| compound | system | functional | remark | result |
|---|---|---|---|---|
| isolated neutral Li–Bi atom pair | lowest electronic state found, relative to the separate atoms | scalar-relativistic MP2 | not checked against measurements | interaction potential at an internuclear distance of 0.125 Å 10160.4 eV; interaction potential at an internuclear distance of 0.15 Å 7206.2 eV; interaction potential at an internuclear distance of 0.2 Å 4021.0 eV; interaction potential at an internuclear distance of 0.25 Å 2503.7 eV; interaction potential at an internuclear distance of 0.3 Å 1666.1 eV; interaction potential at an internuclear distance of 0.35 Å 1148.5 eV |
| an isolated pair of neutral Se and Xe atoms | lowest electronic state found, relative to the separate atoms | scalar-relativistic r²SCAN | not checked against measurements | interaction potential at an internuclear distance of 2.2 Å 1.699 eV; interaction potential at an internuclear distance of 2.4 Å 0.873 eV; interaction potential at an internuclear distance of 2.6 Å 0.724 eV; interaction potential at an internuclear distance of 2.8 Å 0.432 eV; interaction potential at an internuclear distance of 3 Å 0.177 eV; interaction potential at an internuclear distance of 3.25 Å 0.037 eV |
| isolated neutral As–Pt atom pair | lowest electronic state found, relative to the separate atoms | scalar-relativistic CCSD(T) | not checked against measurements | interaction potential at an internuclear distance of 0.5 Å 3062.3 eV; interaction potential at an internuclear distance of 0.6 Å 1600.7 eV; interaction potential at an internuclear distance of 0.7 Å 896.0 eV; interaction potential at an internuclear distance of 0.8 Å 533.5 eV; interaction potential at an internuclear distance of 0.9 Å 329.2 eV; interaction potential at an internuclear distance of 1 Å 205.9 eV |
| an isolated pair of neutral N and Ne atoms | lowest electronic state found, relative to the separate atoms | scalar-relativistic r²SCAN | not checked against measurements | interaction potential at an internuclear distance of 0.7 Å 61.30 eV; interaction potential at an internuclear distance of 0.8 Å 36.12 eV; interaction potential at an internuclear distance of 0.9 Å 22.37 eV; interaction potential at an internuclear distance of 1 Å 14.67 eV; interaction potential at an internuclear distance of 1.1 Å 10.21 eV; interaction potential at an internuclear distance of 1.2 Å 7.529 eV |
| isolated neutral Y–Ba atom pair | lowest electronic state found, relative to the separate atoms | scalar-relativistic CCSD(T) | not checked against measurements | interaction potential at an internuclear distance of 0.35 Å 8380.7 eV; interaction potential at an internuclear distance of 0.4 Å 5749.9 eV; interaction potential at an internuclear distance of 0.45 Å 4128.4 eV; interaction potential at an internuclear distance of 0.5 Å 3071.2 eV; interaction potential at an internuclear distance of 0.6 Å 1775.0 eV; interaction potential at an internuclear distance of 0.7 Å 1042.4 eV |
| isolated neutral Cl–Lu atom pair | lowest electronic state found, relative to the separate atoms | scalar-relativistic CCSD(T) | not checked against measurements | interaction potential at an internuclear distance of 1.2 Å 54.84 eV; interaction potential at an internuclear distance of 1.3 Å 35.44 eV; interaction potential at an internuclear distance of 1.4 Å 22.27 eV; interaction potential at an internuclear distance of 1.5 Å 13.20 eV; interaction potential at an internuclear distance of 1.6 Å 6.832 eV; interaction potential at an internuclear distance of 1.8 Å -0.740 eV |
| isolated neutral Cr–La atom pair | lowest electronic state found, relative to the separate atoms | scalar-relativistic PBE0 | not checked against measurements | interaction potential at an internuclear distance of 0.7 Å 634.9 eV; interaction potential at an internuclear distance of 0.8 Å 389.5 eV; interaction potential at an internuclear distance of 0.9 Å 236.8 eV; interaction potential at an internuclear distance of 1 Å 144.0 eV; interaction potential at an internuclear distance of 1.1 Å 89.57 eV; interaction potential at an internuclear distance of 1.2 Å 56.41 eV |
| an isolated pair of neutral Ta and Au atoms | lowest electronic state found, relative to the separate atoms | scalar-relativistic LDA | not checked against measurements | interaction potential at an internuclear distance of 0.45 Å 7588.9 eV; interaction potential at an internuclear distance of 0.5 Å 5329.0 eV; interaction potential at an internuclear distance of 0.6 Å 2698.6 eV; interaction potential at an internuclear distance of 0.7 Å 1478.4 eV; interaction potential at an internuclear distance of 0.8 Å 845.3 eV; interaction potential at an internuclear distance of 0.9 Å 498.0 eV |